Simulation summary

We ran HSE on a substitutional Te impurity in diamond-cubic germanium (space group Fd-3m) (q = +1, 1 unpaired spin) (remark: from a small supercell, whose images affect the defect strongly) and found that its minimum principal value of the onsite force-constant tensor Φii of the tellurium atom is 7.8 eV/Å², its on-site force constant of Te along the intermediate principal axis is 7.8 eV/Å² and its on-site force constant of Te along the stiffest direction is 8.0 eV/Å².